Calculated properties

Task: estimate the HSE06 result for scandium nickel arsenide (ScNiAs) in F-43m.
Answer: computed direct band gap 1.65 eV